1. NiCu2 in Fm-3m: DFT-PBE (remark: without LO-TO splitting) highest phonon wavenumber at q = 0 (without LO–TO splitting) 253 cm^-1